DFT results

Cr3Si4 (I4/mmm) / r2SCAN / magnetic moment per atom: 0.00 Bohr magnetons per atom
La2Ti3O9 (C2/m) / r2SCAN / magnetic moment per atom: 0.00 Bohr magnetons per atom
Mn2ZrSe6 (P-3m1) / r2SCAN+rVV10 (remark: the magnetic order is undecided) / magnetic moment per atom: 0.67 Bohr magnetons per atom
Co3Pt (Pm-3m) / r2SCAN / magnetic moment per atom: 1.59 Bohr magnetons per atom
TlSc4Se3 (R-3m) / r2SCAN / magnetic moment per atom: 0.00 Bohr magnetons per atom
Pb8HfTi7O24 (Pm-3m) / HSE06 / magnetic moment per atom: 0.00 Bohr magnetons per atom
Li2Mn5F12 (P2_1/c) / r2SCAN+U / magnetic moment per atom: 0.00 Bohr magnetons per atom
Ag8BiTe6 (R-3) / r2SCAN+rVV10 / magnetic moment per atom: 0.00 Bohr magnetons per atom